TiPd$_{6}$Ag (P4/mmm) | r²SCAN | CIE L*: 86 | a* coordinate in CIELAB color space: -1 | yellowness (b*): 1 | colour coordinate C* (CIELAB): 1